DFT results

formula, space group, method, calculated direct gap E_g^dir [eV]
Be₂BO₅Cl, "C2, no. 5", r2SCAN+rVV10, 3.99